Computed values

compound & theory & d$_{min}$(adatom–Pd) at the lowest-energy adsorption site [angstrom] & adsorption height at the most stable site, measured from the clean surface's topmost atom [angstrom] & net atomic charge from Bader analysis at the most stable site [e] & magnitude of the Hirshfeld atomic spin population N↑ − N↓ of the adatom at the minimum-energy site [μB] & ΔE$_{hcp}$-fcc [eV] \\
\hline
Rh adatom on Pd(111) & GGA-PBEsol & 2.46 & 1.80 & 0.13 & 1.09 & 0.010 \\